DFT results

When tetragonal (P42/nmc) Hf0.5Zr0.5O2 with In on 12.5% of the cation sites and Nb on 12.5% of the cation sites (stress-free, one quasi-random Hf12Zr12In4Nb4O64 cell) is calculated with DFT-LDA (remark: not checked against measurements; the cell is held, and may deform if free), the average ion-clamped dielectric constant ε_∞ is 5.53.
When a freestanding [100]-oriented nanowire, 1.2 nm in diameter, of tantalum monophosphide in I41md (wire stoichiometry Ta12P12, 24 atoms in the 1D unit cell, temperature 300 K, axial current flow) is calculated with PBEsol on rescaled r2SCAN geometries (remark: not checked against measurements; functionals differ widely on its moments; another spin state competes; the k-mesh may miscount a channel), the Sharvin conductance at a Fermi-level offset of -0.2 eV is 4.63 G₀, the Sharvin conductance at a Fermi-level offset of -0.1 eV is 5.19 G₀, the Sharvin conductance at a Fermi-level offset of +0.1 eV is 5.69 G₀ and the Sharvin conductance at a Fermi-level offset of +0.2 eV is 5.61 G₀.